DFT results

crystal, system, functional, remark, thermochemical threshold at 0 K [eV]
process MoCl2Br3(g) + e⁻ → MoClBr3(g) + Cl⁺(g) + 2e⁻, -, ωB97M-V//ωB97X-D3(BJ), not checked against measurements, 14.65
gas-phase dissociative ionization e⁻ + BH(OMe)2 → BH(OMe) + OCH3⁺ (rearranged) + 2 e⁻, -, ωB97M-V//ωB97X-D3(BJ), not checked against measurements, 13.00
the gas-phase ion-pair formation e⁻ + C2H5Br → CH2Br⁺ + CH3⁻ + e⁻, parent molecule: bromoethane, CCSD(T)//ωB97X-D3(BJ), not checked against measurements, 12.31
Cl⁻ formation from gas-phase AgCl by electron attachment with loss of atomic Ag, -, PBE0-D3(BJ)//ωB97X-D3(BJ), not checked against measurements, -0.42
the gas-phase dissociative electron attachment e⁻ + AsO2H → As(O)H + O⁻, -, CCSD(T)//ωB97X-D3(BJ), not checked against measurements, 2.27
the gas-phase dissociative ionization e⁻ + IrCl(PF3) → Ir(PF3) + Cl⁺ + 2 e⁻, -, PBE0-D3(BJ)//ωB97X-D3(BJ), not checked against measurements, 16.45
the gas-phase dissociative ionization e⁻ + IrF3Cl → IrF3⁺ + Cl + 2 e⁻, -, r²SCAN-D4//ωB97X-D3(BJ), "not checked against measurements; includes a large, rough spin-orbit shift; a ground state's spin is unsure", 13.98
the gas-phase dissociative electron attachment e⁻ + BF(NH2)2 → BF(NH2) + NH2⁻, -, r²SCAN-D4//ωB97X-D3(BJ), not checked against measurements, 4.71
electron-impact cracking of PtI2 gas to PtI⁺ + I + 2e⁻, -, B2GP-PLYP-D3(BJ)//ωB97X-D3(BJ), "not checked against measurements; includes a large, rough spin-orbit shift", 11.41
process MnBr(CO)(g) + e⁻ → Mn(CO)(g) + Br⁺(g) + 2e⁻, -, r²SCAN-D4//ωB97X-D3(BJ), "not checked against measurements; a ligand is only loosely held, with no true bond", 16.29
gas-phase dissociative ionization e⁻ + iPrCpH → C7H9 (SMILES C[CH]C1=CC=CC1) + CH3⁺ + 2 e⁻, parent molecule: 1-isopropylcyclopentadiene, B2GP-PLYP-D3(BJ)//ωB97X-D3(BJ), this method's mean absolute error is over its lab check's limit; spin-contaminated, 12.64
gas-phase dissociative electron attachment e⁻ + Ti(CF3)(OMe)3 → Ti(CF3)(OMe)2 + OCH3⁻, -, PBE0-D3(BJ)//ωB97X-D3(BJ), not checked against measurements, 2.64
gas-phase dissociative electron attachment e⁻ + AsH(NMe2) → AsH⁻ + NMe2, -, B2GP-PLYP-D3(BJ)//ωB97X-D3(BJ), not checked against measurements, 1.41
the gas-phase dissociative electron attachment e⁻ + SiCl2(NHMe2) → SiCl(NHMe2)⁻ (as loosely held pieces) + Cl, -, PBE0-D3(BJ)//ωB97X-D3(BJ), not checked against measurements, 3.98
gas-phase dissociative electron attachment e⁻ + ZnEt(OiPr) → Zn(OiPr) + C2H5⁻, -, ωB97M-V//ωB97X-D3(BJ), not checked against measurements, 3.21
gas-phase dissociative electron attachment e⁻ + Me2SO2 → CH3SO2CH2⁻ + H, parent molecule: dimethyl sulfone, B2GP-PLYP-D3(BJ)//ωB97X-D3(BJ), not checked against measurements, 2.30